surface reaction SiI2CH3_ads → CH3_ads + SiI2_ads on Mo5Si3(110), Si termination by optB88-vdW//rev-vdW-DF2 (remark: not checked against measurements) -> ΔE of reaction with adsorbates at infinite separation -0.21 eV
exit-channel complex of the gas-phase Ti(CH3)2Cl2 + Al(CH3)3 → Ti(CH3)3Cl + Al(CH3)2Cl ligand exchange, singlet by ωB97X-D3(BJ) -> r(Ti–Cl) of the scissile bond 2.53 Å, Mayer bond order for the titanium–chlorine bond that undergoes cleavage in the reaction 0.51, r(Al–C) of the scissile bond 4.34 Å, Mayer bond order for the aluminum–carbon bond that undergoes cleavage in the reaction 0.00, separation of the titanium and carbon atoms between which the reaction forms a bond 2.03 Å, Mayer bond order for the titanium–carbon bond established in the course of the reaction 1.18
α-cristobalite SiO2(101) slab terminated by 4.9 single Si–OH groups per nm² of surface, etch step (*O)3Si(CH3) + Cl(g) → (*O)3Si(CH2•) + HCl(g) (Cl• taking H), 1.63 nm² cell by HSE06-D3(BJ)//r2SCAN+rVV10 with a ωB97M-V cluster correction (remark: r2SCAN+rVV10 missed its lab check on barriers; semilocal DFT tends to lower or remove radicals' barriers) -> barrier height ΔE‡ above the adsorbed pre-reaction complex 0.06 eV, overall activation energy (maximum energy rise from any state to any later state, desorption included) 0.26 eV
Ge-Si oxidation in GeH3-SiH3 (cluster model for SiGe) by peroxyethanoic acid with added HF, aqueous, 3 further explicit waters, etchant at 1 mol/L, its parts already together, one-step oxidation by ωB97M-V/SMD//B3LYP-D4 (remark: this method missed its lab check) -> Gibbs energy change ΔG for forming the prereaction complex from the separated reactants at 25 °C 27.3 kJ mol⁻¹, relative Gibbs energy of the TS referenced to separated reactants (Ge-O forms, Si-O forms, Ge-Si breaks, O-O breaks, H transfers, 25 °C) 120.3 kJ mol⁻¹, relative free energy of the product complex (PC) at 25 °C, with the sum of the isolated reactants set to zero -413.2 kJ mol⁻¹
Si-Si oxidation step for SiGe in aqueous H2O2 (cluster model: Si(OH)3-Si(GeH3)3), 3 further explicit waters, etchant at 1 mol/L, multistep oxidation by r2SCAN-D4/SMD//B3LYP-D4 (remark: this method missed its lab check) -> Gibbs energy change ΔG for forming the prereaction complex from the separated reactants at 25 °C 13.8 kJ mol⁻¹, free energy ΔG of the reaction intermediate referenced to infinitely separated reactants (adduct, 25 °C) 54.1 kJ mol⁻¹, ΔG(TS2) vs. separated reactants (Si–O forming, Si–Si and O–O breaking, 2 H transfers, 25 °C) 50.1 kJ mol⁻¹, relative free energy of the product complex (PC) at 25 °C, with the sum of the isolated reactants set to zero -500.0 kJ mol⁻¹
ZnSe (zinc(II) selenide) [#216], in shear on (111) along [11-2], other stresses relaxed by r2SCAN meta-GGA -> shortest interatomic distance d(Zn–Se) at the highest stress for pairs that were neighbours before straining 2.43 Å, largest separation of initially neighbouring zinc and selenium atoms at the highest stress reached 2.63 Å
aqueous conversion of [Cd(C6H4O2)(OH)(H2O)2]⁻ (square pyramidal, singlet, ligand bound by 2 phenolic O) to [Cd(C6H4O2)(OH)(H2O)]⁻ (tetrahedral, singlet, ligand bound by 2 phenolic O), balanced by liquid water; ligand, in any protonation state: catecholate by ωB97M-V/SMD//B3LYP-D4 with 12 explicit outer waters and a learned potential's vibrations (remark: not checked against measurements; unsure by about 10 kJ/mol) -> standard Gibbs free energy change at 25 °C 28.0 kJ mol⁻¹
oxygen interstitial near the heterointerface of an amorphous SiO2 film on amorphous InGaZnO4, 4.7 Å into the amorphous InGaZnO4 from interface 1, bonded to 1 Ga + 1 In + 1 O at charge +2, bonded to 2 Ga + 2 In at charge -2 by HSE06 hybrid DFT (remark: one site in one model; its depth differs with its charge; this method missed its lab check) -> isotropic O-17 hyperfine coupling constant of the atom with the largest spin density, charge state +1 -50.1 MHz